First-principles data

According to DFT (LDA), TaRh6Pt5(0 1 0) surface in Cmmm (t_film = 17.4 Å) has a density of states within about 0.2 eV of the Fermi level of 1.278 states/eV per atom.
At the WC level, Sc4Pd2Al in R-3m shows a density of states within about 0.2 eV of the Fermi level of 0.876 states/eV per atom.
At the WC level, the (010) surface of BaPt2AsSb in P21/m (6.9 Å film) (remark: doubtful: the cell's symmetry or starting geometry may have kept it from a lower structure) shows a density of states within about 0.2 eV of the Fermi level of 0.650 states/eV per atom.
According to DFT-PBEsol, CaRhN(1 1 0) surface in P4/mmm (t_film = 10.1 Å) has a density of states within about 0.2 eV of the Fermi level of 0.408 states/eV per atom.